r2SCAN+rVV10 run on unsupported 6-cation-layer Hf₀.₅Zr₀.₅O₂ (010) slab cleaved from the centrosymmetric orthorhombic Pbcn phase, indexed on a 4.9 × 5.7 × 5.2 Å cell, Hf and Zr in alternate planes, with 2 H2O taken up on each face per 26 Å² cell (remark: not checked against measurements; it may have no barrier to the lower form; only metastable) finished: surface stress f along the 4.95 Å cell axis (f > 0 for tension) = 1.52 N/m, surface stress perpendicular to the 4.95 Å cell edge (tensile positive) = -1.19 N/m, surface shear stress magnitude along the 4.95 Å cell vector = 0.07 N/m